First-principles data

A Ga atom (bonded to 5 O; to 4 O without the defect; 3.61 Å from the defect) at interstitial H (charge -1; as H on metal; nearest metals In at 1.7 Å, In at 2.0 Å, Ga at 3.2 Å, Ga at 3.5 Å and In at 3.5 Å) in a-InGaO (In:Ga = 1:1) was studied in LAK on r²SCAN geometries (remark: such values missed their lab check; a learned potential made the glass; usually not the lowest form at this charge; includes a lasting rearrangement of the glass), where its quadrupole interaction constant C_Q of the ⁷¹Ga nucleus equals -17.7 MHz.
the gas-phase dissociation EtOH⁺ → CH2OH⁺ + CH3 (parent molecule: ethanol) was studied in ωB97M-V//ωB97X-D3(BJ) (remark: not checked against measurements), where its 0 K dissociation energy equals 0.98 eV.
The etch step (*O)2SiF2 + HCl(g) → (*O)SiClF2 + *OH (HCl breaking the Si-O back bond) on α-quartz SiO2(0001) with 9.7 F per nm² (1.44 nm² cell) was studied in transition-state theory on RPBE//r²SCAN+rVV10 (remark: r2SCAN+rVV10 missed its lab check on barriers), where its base-10 logarithm of the reaction rate in s⁻¹ per unoccupied site, starting from the gaseous reactant at 1 Torr and 25 °C equals -26.6, its base-10 logarithm of the reaction rate in s⁻¹ per unoccupied site, starting from the gaseous reactant at 1 Torr and 250 °C equals -14.2 and its base-10 logarithm of the reaction rate in s⁻¹ per unoccupied site, starting from the gaseous reactant at 1 Torr and 600 °C equals -7.5.
Within DFT-r2SCAN, slip by 1/6[11-2] on (111) in ZnTe in F-43m (in the glide set, under 2% compressive biaxial strain in the plane) (remark: not checked against measurements) is found to have a γ_us (normal relaxation only) of 674 mJ/m², a position of the unstable stacking fault as a fraction of the slip vector (normal relaxation only) of 0.5, a theoretical shear strength from the maximum slope of the γ-surface slip path, with relaxation only perpendicular to the slip plane of 9.42 GPa and a GSFE at full slip (normal relaxation only) of 18.5 mJ/m².